First-principles data

non-crystalline InGaZnO$_{4}$ formed by cooling at 270 kelvin per picosecond, O atom (bonded to 2 In, 1 Ga and 1 Zn; to 2 In and 1 Ga without the defect; 3.02 Å from the defect) at an O vacancy with one H 3.6 Å away (charge -1; as H on metal; the missing O was bonded to 2 In and 1 Ga; the metals nearest to the vacant site are Zn at 1.5 Å, In at 1.9 Å, Zn at 2.1 Å, Zn at 2.6 Å and Ga at 3.0 Å) by r2SCAN meta-GGA (remark: not checked against measurements; a learned potential made the glass; metals trap two of the electrons, and in HSE06 such forms are almost never as stable as charge +1; includes a lasting rearrangement of the glass; without the cell's charged background, about 0.2 eV higher per unit of positive charge; with the core hole its sign may differ) → O 1s XPS binding energy shift (initial-state approximation) referenced to the mean of all O sites in the defect-free film 0.03 eV, initial-state O 1s core-level binding energy shift relative to the same atom in the defect-free structure 0.29 eV
amorphous InGaZnO_x (In/Ga/Zn molar ratio 3/1/1), O atom (bonded to 3 In and 1 Zn; 3.01 Å from the defect) at an O vacancy holding one H (charge +1; as H on metal; the missing O was bonded to 3 In and 1 Zn; nearest metals In at 2.1 Å, In at 2.2 Å, Zn at 2.6 Å, In at 2.7 Å and Zn at 2.9 Å) by r2SCAN meta-GGA (remark: not checked against measurements; a learned potential made the glass; without the cell's charged background, about 0.2 eV higher per unit of positive charge; with the core hole its sign may differ) → O 1s XPS binding energy shift (initial-state approximation) referenced to the mean of all O sites in the defect-free film -0.07 eV, initial-state O 1s core-level binding energy shift relative to the same atom in the defect-free structure 0.07 eV
amorphous In-Ga-Zn oxide (In:Ga:Zn = 1:4:1), O atom (bonded to 1 In, 2 Ga and 1 Zn; 3.81 Å from the defect) at interstitial H (charge -1; as a hydroxyl; nearest metals Ga at 2.3 Å, Ga at 2.4 Å, Ga at 2.6 Å, Ga at 2.7 Å and Ga at 2.8 Å) by r2SCAN meta-GGA (remark: not checked against measurements; a learned potential made the glass; metals trap two of the electrons, and in HSE06 such forms are almost never as stable as charge +1; includes a lasting rearrangement of the glass; without the cell's charged background, about 0.2 eV higher per unit of positive charge; with the core hole its sign may differ) → O 1s XPS binding energy shift (initial-state approximation) referenced to the mean of all O sites in the defect-free film 0.18 eV, initial-state O 1s core-level binding energy shift relative to the same atom in the defect-free structure 0.07 eV
a-InZnO (In:Zn = 1:3), O atom (bonded to 1 In and 3 Zn; 2.41 Å from the defect) at an O vacancy holding two H (charge 0; as two H on metals; the missing O was bonded to 3 In and 1 Zn; nearest metals In at 1.7 Å, Zn at 2.3 Å, In at 2.4 Å, In at 2.7 Å and In at 3.6 Å) by r2SCAN meta-GGA (remark: not checked against measurements; a learned potential made the glass; with the core hole its sign may differ) → O 1s XPS binding energy shift (initial-state approximation) referenced to the mean of all O sites in the defect-free film -0.27 eV, initial-state O 1s core-level binding energy shift relative to the same atom in the defect-free structure -0.16 eV
a-InGaO (In:Ga = 1:5), O atom (bonded to 1 In and 2 Ga; 3.73 Å from the defect) at an O vacancy holding two H (charge +2; as one H on metal and a hydroxyl; the missing O was bonded to 3 Ga; nearest metals Ga at 1.8 Å, Ga at 2.1 Å, Ga at 2.1 Å, Ga at 3.1 Å and Ga at 3.6 Å) by r2SCAN meta-GGA (remark: not checked against measurements; a learned potential made the glass; without the cell's charged background, about 0.2 eV higher per unit of positive charge; with the core hole its sign may differ) → O 1s XPS binding energy shift (initial-state approximation) referenced to the mean of all O sites in the defect-free film 0.30 eV, initial-state O 1s core-level binding energy shift relative to the same atom in the defect-free structure 0.17 eV
a-GaZnO (Ga:Zn = 1:5), O atom (bonded to 2 Ga and 1 Zn; 3.00 Å from the defect) at an O vacancy with one H 2.3 Å away (charge -1; as H on metal; the missing O was bonded to 2 Ga and 1 Zn; the metals nearest to the vacant site are Ga at 1.6 Å, Ga at 1.8 Å, Zn at 2.5 Å, Zn at 2.9 Å and Zn at 3.3 Å) by r2SCAN meta-GGA (remark: not checked against measurements; a learned potential made the glass; metals trap two of the electrons, and in HSE06 such forms are almost never as stable as charge +1; without the cell's charged background, about 0.2 eV higher per unit of positive charge; with the core hole its sign may differ) → O 1s XPS binding energy shift (initial-state approximation) referenced to the mean of all O sites in the defect-free film 0.00 eV, initial-state O 1s core-level binding energy shift relative to the same atom in the defect-free structure -0.13 eV
amorphous In-Zn oxide (In:Zn = 5:1), O atom (bonded to 4 In; 2.76 Å from the defect) at interstitial H (charge +1; as a hydroxyl; nearest metals Zn at 2.3 Å, Zn at 2.3 Å, In at 2.5 Å, In at 2.6 Å and In at 2.7 Å) by r2SCAN meta-GGA (remark: not checked against measurements; a learned potential made the glass; without the cell's charged background, about 0.2 eV higher per unit of positive charge; with the core hole its sign may differ) → O 1s XPS binding energy shift (initial-state approximation) referenced to the mean of all O sites in the defect-free film -0.12 eV, initial-state O 1s core-level binding energy shift relative to the same atom in the defect-free structure 0.05 eV
a-InGaO (In:Ga = 1:2), O atom (bonded to 2 In and 1 Ga; 3.50 Å from the defect) at an O vacancy holding two H (charge 0; as two H on metals; the missing O was bonded to 3 Ga; nearest metals Ga at 1.9 Å, Ga at 2.3 Å, Ga at 2.4 Å, Ga at 2.9 Å and Ga at 3.0 Å) by r2SCAN meta-GGA (remark: not checked against measurements; a learned potential made the glass; with the core hole its sign may differ) → O 1s XPS binding energy shift (initial-state approximation) referenced to the mean of all O sites in the defect-free film -0.21 eV, initial-state O 1s core-level binding energy shift relative to the same atom in the defect-free structure 0.26 eV
amorphous Ga-Zn oxide (Ga:Zn = 2:1), O atom (bonded to 2 Ga and 1 Zn; 2.72 Å from the defect) at an O vacancy holding two H (charge +2; as one H on metal and a hydroxyl; the missing O was bonded to 2 Ga and 1 Zn; nearest metals Ga at 1.8 Å, Ga at 1.9 Å, Zn at 3.2 Å, Ga at 3.4 Å and Ga at 3.5 Å) by r2SCAN meta-GGA (remark: not checked against measurements; a learned potential made the glass; without the cell's charged background, about 0.2 eV higher per unit of positive charge; with the core hole its sign may differ) → O 1s XPS binding energy shift (initial-state approximation) referenced to the mean of all O sites in the defect-free film 0.01 eV, initial-state O 1s core-level binding energy shift relative to the same atom in the defect-free structure 0.14 eV
amorphous In-Ga-Zn oxide (In:Ga:Zn = 3:2:1), O atom (neighbours Zn at 2.04 Å (which has 4 O), Zn at 2.05 Å (3 O), In at 2.06 Å (6 O), In at 2.13 Å (6 O); 3.56 Å from the defect) at an O vacancy holding one H (charge -1; as H on metal; the missing O was bonded to 1 In, 1 Ga and 1 Zn; nearest metals In at 1.9 Å, Ga at 2.0 Å, Zn at 2.4 Å, In at 2.5 Å and Ga at 3.0 Å) by r2SCAN meta-GGA (remark: not checked against measurements; a learned potential made the glass; it may ionize in a larger cell; metals trap two of the electrons, and in HSE06 such forms are almost never as stable as charge +1; includes a lasting rearrangement of the glass; without the cell's charged background, about 0.2 eV higher per unit of positive charge; with the core hole its sign may differ) → O 1s XPS binding energy shift (initial-state approximation) referenced to the mean of all O sites in the defect-free film -0.02 eV, initial-state O 1s core-level binding energy shift relative to the same atom in the defect-free structure 0.57 eV
amorphous InGaZnO_x (In/Ga/Zn molar ratio 1/3/2), O atom (bonded to 1 In, 2 Ga and 1 Zn; 2.91 Å from the defect) at an O vacancy (charge +2; the missing O was bonded to 3 Ga and 1 Zn; nearest metals Ga at 2.1 Å, Ga at 2.3 Å, Ga at 2.3 Å, Zn at 2.4 Å and Ga at 3.0 Å) by r2SCAN meta-GGA (remark: not checked against measurements; a learned potential made the glass; without the cell's charged background, about 0.2 eV higher per unit of positive charge; with the core hole its sign may differ) → O 1s XPS binding energy shift (initial-state approximation) referenced to the mean of all O sites in the defect-free film 0.50 eV, initial-state O 1s core-level binding energy shift relative to the same atom in the defect-free structure 0.21 eV
a-InZnO (In:Zn = 2:1), O atom (bonded to 4 In; 3.53 Å from the defect) at an O vacancy holding one H (charge -1; as H on metal; the missing O was bonded to 4 In; nearest metals In at 1.7 Å, In at 2.4 Å, In at 2.5 Å, In at 2.5 Å and Zn at 2.8 Å) by r2SCAN meta-GGA (remark: not checked against measurements; a learned potential made the glass; it may ionize in a larger cell; metals trap two of the electrons, and in HSE06 such forms are almost never as stable as charge +1; includes a lasting rearrangement of the glass; without the cell's charged background, about 0.2 eV higher per unit of positive charge; with the core hole its sign may differ) → O 1s XPS binding energy shift (initial-state approximation) referenced to the mean of all O sites in the defect-free film 0.32 eV, initial-state O 1s core-level binding energy shift relative to the same atom in the defect-free structure 0.01 eV
a-GaZnO (Ga:Zn = 1:1), O atom (bonded to 1 Ga and 2 Zn; 2.47 Å from the defect) at an O vacancy holding one H (charge -1; as H on metal; the missing O was bonded to 2 Ga and 2 Zn; nearest metals Ga at 1.1 Å, Ga at 1.7 Å, Zn at 2.3 Å, Zn at 2.4 Å and Zn at 3.5 Å) by r2SCAN meta-GGA (remark: not checked against measurements; a learned potential made the glass; metals trap two of the electrons; without the cell's charged background, about 0.2 eV higher per unit of positive charge; with the core hole its sign may differ) → O 1s XPS binding energy shift (initial-state approximation) referenced to the mean of all O sites in the defect-free film -0.27 eV, initial-state O 1s core-level binding energy shift relative to the same atom in the defect-free structure -0.26 eV
amorphous Ga-Zn oxide (Ga:Zn = 5:1), O atom (bonded to 2 Ga and 1 Zn; 2.82 Å from the defect) at an O vacancy with one H 2.2 Å away (charge -1; as H on metal; the missing O was bonded to 2 Ga and 1 Zn; the metals nearest to the vacant site are Ga at 1.4 Å, Ga at 1.6 Å, Zn at 2.4 Å, Ga at 2.7 Å and Zn at 3.1 Å) by r2SCAN meta-GGA (remark: not checked against measurements; a learned potential made the glass; metals trap two of the electrons; without the cell's charged background, about 0.2 eV higher per unit of positive charge; with the core hole its sign may differ) → O 1s XPS binding energy shift (initial-state approximation) referenced to the mean of all O sites in the defect-free film 0.18 eV, initial-state O 1s core-level binding energy shift relative to the same atom in the defect-free structure 0.12 eV
amorphous In-Ga oxide (In:Ga = 1:1), O atom (bonded to 3 In and 1 Ga; 3.20 Å from the defect) at an O vacancy holding one H (charge -1; as H on metal; the missing O was bonded to 2 In and 1 Ga; nearest metals Ga at 1.9 Å, In at 2.3 Å, In at 2.5 Å, In at 3.6 Å and Ga at 3.7 Å) by r2SCAN meta-GGA (remark: not checked against measurements; a learned potential made the glass; it may ionize in a larger cell; metals trap two of the electrons, and in HSE06 such forms are almost never as stable as charge +1; without the cell's charged background, about 0.2 eV higher per unit of positive charge; with the core hole its sign may differ) → O 1s XPS binding energy shift (initial-state approximation) referenced to the mean of all O sites in the defect-free film 0.66 eV, initial-state O 1s core-level binding energy shift relative to the same atom in the defect-free structure 0.04 eV
amorphous In-Zn oxide (In:Zn = 1:2), O atom (bonded to 4 Zn; 2.62 Å from the defect) at interstitial H (charge -1; as a hydroxyl; nearest metals Zn at 2.4 Å, Zn at 2.5 Å, Zn at 2.5 Å, Zn at 2.5 Å and In at 3.1 Å) by r2SCAN meta-GGA (remark: not checked against measurements; a learned potential made the glass; it may ionize in a larger cell; metals trap two of the electrons, and in HSE06 such forms are almost never as stable as charge +1; includes a lasting rearrangement of the glass; without the cell's charged background, about 0.2 eV higher per unit of positive charge; with the core hole its sign may differ) → O 1s XPS binding energy shift (initial-state approximation) referenced to the mean of all O sites in the defect-free film -0.30 eV, initial-state O 1s core-level binding energy shift relative to the same atom in the defect-free structure 0.04 eV